{"compound": "Mo₅B₂Si", "space_group": "Fmmm, No. 69", "system": "Zn dopant on a Si site (Zn_Si), 1 in 4", "method": "DFT-r2SCAN", "D(E) averaged from about 0.4 eV below to about 0.4 eV above E_F [states/eV per atom]": 0.556}